Calculated properties

compound  symmetry  case  theory  result
LaGa3O3  P-3m1  -  DFT (r2SCAN)  calculated Eg 0.00 eV
Ag1 La2 Nb1  P-1  -  DFT (r2SCAN)  E_form -0.09 eV per atom
Ge1 Si2 Sn1  P21/m  -  DFT (r2SCAN)  density 4.14 g/cm^3; decomposition energy ΔEd (compound minus competing phases) 31 meV/atom; cohesive energy Ec 4.09 eV per atom
Y2O2(CN2)  Fmmm  (113) surface  DFT (r2SCAN)  VBM depth below vacuum 5.04 eV
Cu3Cr2F17  C2/m  -  r2SCAN+U+rVV10  V/N 11.5 Å³ per atom
Be1 N2 W1  P63mc  -  DFT (r2SCAN)  rigidity modulus 195 GPa; modulus of elasticity in tension 483 GPa
Cu2Be2GeO5  Cc  -  DFT (r2SCAN)  V/N 10.2 Å³ per atom
RuSiO6  C2  -  r2SCAN+rVV10  E_form -1.55 eV per atom
K2 Se8 Ti5  P2/m  -  DFT (r2SCAN)  rigidity modulus 36 GPa; modulus of elasticity in tension 89 GPa
In1 O3 V1  R3c  -  r2SCAN+U  K0 190 GPa
Cl6 Cs1 Mn4 N1  F-43m  -  r2SCAN+U+rVV10  rigidity modulus 12 GPa; modulus of elasticity in tension 32 GPa
Co1 Ni2 S6  P-3  double counting: fixed, bands: r2scan, kelvin: 600  r2SCAN+DMFT at 600 K with a fixed double counting, paramagnetic  paramagnetic DMFT band gap 0.0 eV; maximum persistent local magnetic moment along one axis in the paramagnetic state (DMFT) 0.66 μ_B; largest equal-time local moment ⟨m_z²⟩^(1/2) from dynamical mean-field theory (DMFT) 1.45 μ_B
Cs2 Pt4 Zn3  Ibam  -  DFT (r2SCAN)  V/N 24.0 Å³ per atom
Br1 Cr1 Po1  P21/m  -  DFT (PBEsol)  magnetization μ_0M (PBEsol) 0.00 T
S5 Si1 Sr2 Zn1  Pbca  -  DFT (r2SCAN)  E_form -1.58 eV per atom
Mg3VO4  I4132  -  r2SCAN+U  magnetic moment per atom 0.00 Bohr magnetons per atom
PtIr2O6  P2/m  -  DFT (r2SCAN)  V/N 10.7 Å³ per atom
La4 N7 Ni1 Ti2  Immm  -  DFT (r2SCAN)  density 6.31 g/cm^3; decomposition energy ΔEd (compound minus competing phases) -31 meV/atom; cohesive energy Ec 6.06 eV per atom; D(EF) 0.06 per eV per atom
Zr2PtSb4  P21/m  -  r2SCAN+rVV10  E_form -0.66 eV per atom
Tl2YAuS3  C2/c  -  a learned potential, on a structure that the potential relaxed and DFT didn't  MLIP-relaxed volume (no DFT relaxation) 25.52 Å³ per atom; MLFF formation energy E_form of the MLFF-optimised structure without DFT re-optimisation -0.995 eV per atom; machine-learned force field energy above the hull of competing phases (MLFF-optimised geometry, not optimised by DFT) 59 meV/atom
Fe1 N2 Y1  C2/m  -  DFT (r2SCAN)  largest site-resolved magnetic moment 3.08 μ_B; magnetization 0.00 T; ferromagnetic stabilization energy relative to the lowest competing magnetic order -377.5 meV per magnetic atom
As1 Fe1 Ge2 Ni2  Pnma  -  DFT (r2SCAN)  magnetic moment per atom 0.00 Bohr magnetons per atom
Cu15Fe3Sc16AlTiO38N  Cm  -  r2SCAN+U  V/N 12.3 Å³ per atom
Nb6 Si1  P63/mmc  -  DFT (r2SCAN)  magnetic moment per atom 0.00 Bohr magnetons per atom